[r²SCAN] Bi5Ga2O12 [#12]: Bi-6s N(EF) per eV per Bi atom = 0.25, Bi-6p N(EF) per eV per Bi atom = 0.036, Ga-4s N(EF) per eV per Ga atom = 0.001, Ga-4p N(EF) per eV per Ga atom = 0.006, O-2p N(EF) per eV per O atom = 0.39